- Rb<sub>5</sub>Ce<sub>2</sub>Cl<sub>12</sub> in C2/m: r2SCAN+U average Rb Bader charge 0.88 e, average Ce Bader charge 2.23 e, average Cl Bader charge -0.74 e
- YRh<sub>2</sub>Ge<sub>2</sub> in P4/nmm: r2SCAN width of the photon-energy range with hyperbolic dispersion 0.00 eV, interband ε<sub>2</sub> averaged over 800–2500 nm 39
- NbWIrPt in Pmmm: r2SCAN average Nb Bader charge 1.33 e, average W Bader charge 0.70 e, average Ir Bader charge -0.96 e, average Pt Bader charge -1.07 e
- RbLaSeS in R3m: r2SCAN+rVV10 average Rb Bader charge 0.79 e, average La Bader charge 1.89 e, average Se Bader charge -1.32 e, average S Bader charge -1.37 e
- BaAgPuTe3 in Cmcm: r2SCAN+rVV10 shifted to the HSE06 gap long-wavelength refractive index 2.78, high-frequency dielectric constant ε<sub>∞</sub> 7.74, optical constant n at 589 nm 2.88, long-wavelength birefringence 0.109, optical birefringence at 589 nm 0.109, direct optical absorption onset E<sub>onset</sub> at 1 μm⁻¹ 1.61 eV
- KTc2O2F9 in P2/c: r2SCAN+rVV10 shifted to the HSE06 gap index of refraction at 9° to the a-axis for a wavelength of 589 nm 1.73, n<sub>b</sub>(589 nm) 1.76, refractive index at 589 nm nearly normal to the ab plane 1.87
- C16H24N2NiO10S2 in P-1: r2SCAN+rVV10 spontaneous magnetization 0.046 T
- Bi<sub>2</sub>HgNpO<sub>8</sub> in Cmmm: r2SCAN number of electrons in occupied 6s states per Bi atom 1.7, centroid of the occupied Bi 6s PDOS (E<sub>F</sub> = 0) -8.74 eV, number of electrons in occupied 6p states per Bi atom 1.1, centroid of the occupied Bi 6p PDOS (E<sub>F</sub> = 0) -4.53 eV, number of electrons in occupied 5d states per Hg atom 9.8, centroid of the occupied Hg 5d PDOS (E<sub>F</sub> = 0) -5.72 eV
- HgSc2S4 in Fd-3m: r2SCAN G-modulus 25.7 GPa, elastic modulus (E) 69.2 GPa, Poisson coefficient 0.35, volumetric mass density 4.42 g cm⁻³, inverse volume compressibility 75.7 GPa, universal anisotropy 0.89
- Ti<sub>6</sub>AuSb<sub>2</sub> in P-62m: r2SCAN avg. Bader vol. (Ti) 12.9 Å^3, avg. Bader vol. (Au) 28.1 Å^3, avg. Bader vol. (Sb) 30.0 Å^3
- Pt<sub>2</sub>Zn<sub>3</sub>In<sub>2</sub> in P6<sub>3</sub>/mmc: r2SCAN number of electrons in occupied 5d states per Pt atom 9.2, centroid of the occupied Pt 5d PDOS (E<sub>F</sub> = 0) -3.60 eV, number of electrons in occupied 3d states per Zn atom 10, centroid of the occupied Zn 3d PDOS (E<sub>F</sub> = 0) -7.53 eV, number of electrons in occupied 5s states per In atom 1.3, centroid of the occupied In 5s PDOS (E<sub>F</sub> = 0) -5.83 eV
- K2VPN4 in I-4: r2SCAN+SOC SOC-induced valence-band spin splitting 0.00 meV, spin-splitting energy ΔE (CB) 34 meV
- Co<sub>3</sub>CdN in Pm-3m: r2SCAN spontaneous magnetization 0.78 T, P(E<sub>F</sub>) -49 %
- LiCrCl<sub>4</sub> in Imma: r2SCAN+U largest spin magnetic moment in an atom-centered sphere 2.74 Bohr magnetons, total energy of the lowest non-AM ordering minus that of the lowest AM ordering -14 meV per magnetic atom
- V<sub>5</sub>Mo<sub>2</sub>Cr in Pbam: r2SCAN number of electrons in occupied 3d states per V atom 3.9, centroid of the occupied V 3d PDOS (E<sub>F</sub> = 0) -1.64 eV, number of electrons in occupied 4d states per Mo atom 5.5, centroid of the occupied Mo 4d PDOS (E<sub>F</sub> = 0) -2.33 eV, number of electrons in occupied 3d states per Cr atom 5.2, centroid of the occupied Cr 3d PDOS (E<sub>F</sub> = 0) -1.62 eV
- Ba<sub>2</sub>CaSb<sub>2</sub> in P2<sub>1</sub>/c: r2SCAN+rVV10 ΔE(VB1–VB2) 0.00 eV